When SrCaHf2O6 (space group No. 225) is calculated with GGA-PBEsol, the lattice parameter along the a axis is 8.159 angstrom, the crystallographic density Dx is 7.102 g/cc and the nearest-neighbor distance averaged over all atoms is 2.209 angstrom.
When AuBNCl (space group No. 156) is calculated with rev-vdW-DF2, the Fermi-surface average of vF is 1.783 10⁵ m/s.
When Sn2GeSi (space group P-4m2) (+0.5% biaxial strain in the (001) plane) is calculated with GFN1-xTB (tight binding), the min. optical phonon freq. at Γ (imag. as negative) is 20.19 cm^-1.
When Ga2TeSe (space group P3m1) is calculated with MACE-MPA-0+D3(BJ) (machine-learned potential), the bulk modulus is 30 GPa.
We ran r²SCAN on Ba2SrSn3O9 (space group P4/mmm) (remark: doubtful: it includes the strain energy of another functional's geometry) and found that its ΔEf is -2.47 eV atom⁻¹.
When a sheet of Sb2SeTe2 (+1% biaxial strain in its plane) is calculated with GGA-PBE, the nearest-neighbor distance averaged over all atoms is 3.018 angstrom, the thickness between the outermost atoms is 7.026 angstrom, the minimum first-shell distance around Sb is 3.011 angstrom and the longest center-to-vertex distance in the Sb coordination polyhedron is 3.045 angstrom.
When Mn6Co2CN (space group No. 123) is calculated with revPBE, the density of states N(E) averaged over approximately EF ± 0.2 eV is 0.875 states/eV per atom, the spin polarisation near the Fermi level is -44.54 % and the highest spin moment of any atom is 2.617 μB.
When RuWCN (space group P-6m2) (at 12 GPa) is calculated with PBE+SOC, the density of states N(E) averaged over approximately EF ± 0.2 eV is 0.640 states/eV per atom.
We ran GGA-PBE on Y3NiAlS7 (space group P63) (+1% biaxial strain in the (0001) plane) (remark: doubtful) and found that its unit cell dimension c is 6.061 angstrom, its minimum first-shell distance around Ni is 2.432 angstrom, its longest center-to-vertex distance in the Ni coordination polyhedron is 2.453 angstrom and its (0001) out-of-plane strain is -0.975 %.
When Mo3ReS4Se4 (space group No. 156) is calculated with PBE+D3(BJ), the density of states N(E) averaged over approximately EF ± 0.4 eV is 0.238 states/eV per atom, the spin polarisation near the Fermi level is 18.09 % and the highest spin moment of any atom is 0.384 μB.
When CuMnO2 (space group P4/mmm) (at 6 GPa) is calculated with PW91, the net magnetic moment μ is 0.00 μB/atom.
When SnSi3C2Ge2 (space group No. 6) is calculated with GGA-PBE, the lattice parameter along the a axis is 5.318 angstrom, the unit-cell parameter b is 3.061 angstrom, the unit cell dimension c is 8.154 angstrom, the crystallographic density Dx is 4.754 g/cc, the nearest-neighbor distance averaged over all atoms is 2.088 angstrom and the lattice parameter β (conventional cell) is 101.6 deg.